According to hybrid DFT (HSE06), Al on Sn's site next to Al on Sn's site in rutile SnO2 (space group P42/mnm) (charge 0, spin 1, about C1 symmetry, nucleus: Sn with 6 O at 2.05 to 2.21 Å, 2.21 Å from the atom with the most spin) (remark: the isotropic part lacks core polarization) has an isotropic ¹¹⁹Sn hyperfine coupling a of 77.4 MHz and an axial ¹¹⁹Sn hyperfine coupling b (A∥ = a + 2b) of 3.88 MHz.